Simulation summary

* monoclinic HfO$_{2}$, V$_{Hf}$ center, charge -3, spin 1/2, about C1 symmetry, nucleus: Hf with 7 O at 1.95 to 2.28 Å, 4.65 Å from the atom with the most spin: r²SCAN on HSE06 geometries (remark: this charge is never the stable one) net spin on the atom (in its Voronoi cell) 0.001 electrons
* 4H-SiC, O$_{i}$-B$_{C}$ complex, 4H polytype, charge +2, spin 1/2, on the quasi-cubic site of C, about Cs symmetry, nucleus: Si with 4 C at 1.88 to 1.90 Å, 2.91 Å from the atom with the most spin: PBEsol on HSE06 geometries net spin on the atom (in its Voronoi cell) 0.008 electrons
* β-Si$_{3}$N$_{4}$, As$_{N}$ center, charge -1, spin 1/2, on the N site with 3 Si at a mean 1.74 Å, about C1 symmetry, nucleus: Si with 4 N at 1.70 to 1.73 Å, 4.75 Å from the atom with the most spin: HSE06 (remark: this charge is never the stable one) net spin on the atom (in its Voronoi cell) 0.018 electrons, net s spin on the atom (in its PAW sphere) 0.007 electrons, net p spin on the atom (in its PAW sphere) 0.009 electrons, net d spin on the atom (in its PAW sphere) 0.001 electrons
* diamond cubic Si [Fd-3m], Cr on Si's site, charge -1, spin 3/2, about C3v symmetry, nucleus: Si with 4 Si at 2.36 Å, 3.84 Å from the atom with the most spin, mean of 6 alike: DD-PBE0 on HSE06 geometries net spin on the atom (in its Voronoi cell) -0.004 electrons